Computed values

Formula	Symmetry	Case	Method	Remark	Formation energy from the elements [eV atom⁻¹]	expt.
CoCrS2Br2	-	sheet	optB88-vdW	-	-0.8	-
hieratite (K2SiF6)	-	-	DFT-PBE	doubtful: it includes the strain energy of another functional's geometry	-3.2	formation enthalpy = -2956 kJ/mol (298 K)
ordered Al0.5Ga0.5P	P3m1	-	DFT-PBE	-	-0.5	-
YKOS	Pmm2	-	DFT-PBE	-	-2.1	-
ordered Si0.5Sn0.5	Pmma	-	PET-OMAD-S (machine-learned potential)	-	0.1	-
AlIn2NAs2	P3m1	-	WC	doubtful: it includes the strain energy of another functional's geometry	-0.1	-
zinc copper silicide ZnCuSi2	Pmn21	-	DFT-PBEsol	-	0.2	-
yttrium aluminum gallium nitride YAl4GaN6	P3m1	-	DFT-PBEsol	-	-1.2	-